Simulation summary

* Hf$_2$CS MAX phase: WC V/N 14.6 Å³/atom
* Nb3CoAl3Ge2 (P-62m): DFT (r2SCAN) V/N 15.1 Å³/atom
* ordered In$_{0.4}$Al$_{0.6}$As (I$\bar{4}$m2), 3 GPa: r2SCANh V/N 23.8 Å³/atom
* Ti$_3$Fe$_2$Ga$_3$ (P$\bar{6}$2m): SevenNet-l3i5 (machine-learned potential) V/N 13.9 Å³/atom
* Sc$_4$CS$_3$ (Cmmm): DFT (r2SCAN) V/N 16.5 Å³/atom
* MgAg$_2$SnTe$_4$ (I$\bar{4}$2m): PET-OMAD-S (machine-learned potential) V/N 32.8 Å³/atom
* Ga$_3$AlNAs$_3$ (Cm): GFN1-xTB (tight binding) V/N 20.3 Å³/atom
* BeZn3Te4 (P-4m2), +2.4% biaxial strain in the (100) plane: SevenNet-l3i5 (machine-learned potential) V/N 28.9 Å³/atom
* VMoN (Imma): WC V/N 11.1 Å³/atom
* ScAl$_5$N$_6$ (P3m1): TM V/N 11.0 Å³/atom
* YPd$_2$Ga (Fm$\bar{3}$m): hybrid DFT (HSE06) V/N 17.9 Å³/atom
* MgScCu2Ag2 (Imm2): r2SCAN+D3(BJ)-ATM+SOC V/N 16.5 Å³/atom
* ordered Ge$_{0.5}$Si$_{3.5}$C (R3m), 6 GPa: GFN1-xTB (tight binding) V/N 17.0 Å³/atom
* Mg$_2$KGaS$_4$ (I$\bar{4}$2m): DFT (LDA) V/N 21.9 Å³/atom
* AuGaTe$_2$ (I$\bar{4}$2d): MS1 V/N 29.5 Å³/atom
* Cd$_4$BeS$_4$Se (R3m): PET-OMat-S (machine-learned potential) V/N 24.5 Å³/atom